Calculated properties

DFT-PBEsol run on cubic Cu3PSe4 (P-43m) finished: bulk modulus = 75 GPa